DFT results

one Fe atom on free-standing monolayer 1T-PtSe2 with one Se vacancy in the upper face (where it lands from above, in a periodic sheet of 47 atoms) was studied in r2SCAN+rVV10, where its highest occupied level relative to vacuum on the atom side equals -5.04 eV and its LUMO energy relative to the vacuum level on the atom's side equals -4.53 eV. VF₇²⁻ (aq) (heptacoordinate PBP geometry, S = 0) was studied in ωB97M-V/SMD//B3LYP-D4 with no outer waters, where its smallest WBI between V and a bonded F atom equals 0.62 and its maximum V–F bond order (Wiberg) equals 0.74. Within r²SCAN, ScCuSi (space group P-62m) (r2SCAN structure) is found to have a ballistic-limit conductance per cross-sectional area, current crossing the (0001) plane of 0.227 ×10¹⁵ S/m², a ballistic-limit conductance per cross-sectional area, current crossing the (101̄0) plane of 0.136 ×10¹⁵ S/m², a ballistic-limit conductance per cross-sectional area, current crossing the (112̄0) plane of 0.132 ×10¹⁵ S/m² and a ballistic-limit conductance per cross-sectional area, current crossing the (101̄1) plane of 0.204 ×10¹⁵ S/m². gadolinium- and cerium-doped Pca2_1 HfO₂ with the two dopants on 6.25% and 3.12% of the cation sites respectively and 1.56% of the O sites vacant for charge compensation (zero pressure, one Hf₂₉Gd₂CeO₆₃ SQS) was studied in LDA (remark: not checked against measurements), where its mean optical dielectric constant equals 5.20.